Calculated properties

The (11-20) surface of Ba2Zn2SiSn in P-6m2 (4.5 Å film) was studied in LDA, where its CBM depth below vacuum equals 2.07 eV.
A (001)-oriented surface of rubidium permanganate (RbMnO4) in Pnma (11.4 Å thick layer) was studied in r2SCAN+SOC, where its CBM depth below vacuum equals 5.26 eV.
A (11-20)-oriented surface of HfZr2S6 in P-3m1 (4.7 Å thick layer) was studied in HSE06, where its CBM depth below vacuum equals 4.56 eV.
A (10-10)-oriented surface of CsKNa2Te2 in P-3m1 (13.9 Å thick layer) was studied in r2SCAN, where its CBM depth below vacuum equals 2.45 eV.